First-principles data

At the transition-state theory on HSE06-D3(BJ)//r²SCAN+rVV10 with a ωB97M-V cluster correction level, the reaction O-SiHCl2* + H2O2 → O-SiHCl(OOH)* + HCl (co-reactant's ligand exchange; following O-H* + SiHCl3 → O-SiHCl2* + HCl; the grafted Si is bonded to one O of the surface) on α-cristobalite SiO2(101) with 4.9 single silanols per nm² (1.63 nm² cell) (remark: r2SCAN+rVV10 missed its lab check on barriers; a higher saddle may lie on the way) shows a log10 reaction rate (s⁻¹ per free site, from the gas, 1 Torr, 100 °C) of -1.3, a log10 reaction rate (s⁻¹ per free site, from the gas, 1 Torr, 200 °C) of -1.2, a log10 reaction rate (s⁻¹ per free site, from the gas, 1 Torr, 300 °C) of -1.0, a log10 reaction rate (s⁻¹ per free site, from the gas, 1 Torr, 400 °C) of -1.0, a base-10 log of the elementary-step rate constant, in s⁻¹, from the adsorbed initial state at 100 °C of 2.9 and a base-10 log of the elementary-step rate constant, in s⁻¹, from the adsorbed initial state at 200 °C of 4.6.